r²SCAN+rVV10 run on GaSbTe [R-3m] finished: bulk modulus = 23 GPa
Boltzmann equation in r²SCAN run on Mg2SeS [Pna21] finished: relative coherence contribution to the lattice thermal conductivity at 300 K (BTE, r2SCAN) = 1.29 %, κL,max/κL,min at 300 K (r2SCAN, BTE) = 1.13, 300 K lattice thermal conductivity (LTC) in the lowest-κ direction from r2SCAN Boltzmann transport calculations = 10.77 W m⁻¹ K⁻¹, average phonon linewidth-to-frequency ratio at 300 K from the Boltzmann transport equation with r2SCAN = 0.78 %, r2SCAN direction-averaged lattice thermal conductivity κL at 300 K = 11.3 W m⁻¹ K⁻¹